Simulation summary

Formula  Symmetry  Method  Remark  Result
NaPSSe2  Immm  DFT (PBEsol)  doubtful  mh* (harmonic average over directions) 0.628 m_e
PtSn2S3Se3  P3m1  DFT-LDA  doubtful: the gap is so narrow that the bands may be inverted  mh* (harmonic average over directions) 1.123 m_e
SrAg2S2  I4/mmm  WC  doubtful  mh* (harmonic average over directions) 0.559 m_e
Na4Ca4AsP3  P-43m  r2SCAN meta-GGA  doubtful  mh* (harmonic average over directions) 1.440 m_e
ordered K1.5Na0.5ZnSe2  Cm  r2SCAN meta-GGA  -  mh* (harmonic average over directions) 0.972 m_e
MgAg2SiS4  Pmn21  r2SCAN meta-GGA  -  mh* (harmonic average over directions) 1.041 m_e; Voigt–Reuss–Hill shear modulus 17.04 GPa; VRH Young's modulus 46.72 GPa; ω_max(Γ) of the simulation cell 528.3 cm⁻¹; Hill-averaged Poisson ratio 0.370; vL (polycrystal) 4.668 km/s
Cu2GaAlSe4  I-42m  r2SCAN meta-GGA  -  mh* (harmonic average over directions) 0.297 m_e
PbZnHg2S4  I-42m  DFT (PBEsol)  -  mh* (harmonic average over directions) 0.692 m_e; Voigt–Reuss–Hill shear modulus 7.94 GPa; VRH Young's modulus 22.75 GPa; elastic stiffness c11 74.46 GPa; elastic stiffness c12 55.95 GPa; elastic stiffness c13 50.34 GPa
Ba2Sr2AsSe2I  P2/m  TASK  -  mh* (harmonic average over directions) 0.727 m_e
Zn3PBrI2  Pm  DFT-LDA  -  mh* (harmonic average over directions) 0.446 m_e
RbAlTe2  I4/mcm  SG4  -  mh* (harmonic average over directions) 0.647 m_e; Voigt–Reuss–Hill shear modulus 12.16 GPa; VRH Young's modulus 30.04 GPa; elastic stiffness c11 31.68 GPa; elastic stiffness c12 11.04 GPa
LaPtSbO6  P312  DFT (PBEsol)  doubtful  mh* (harmonic average over directions) 2.321 m_e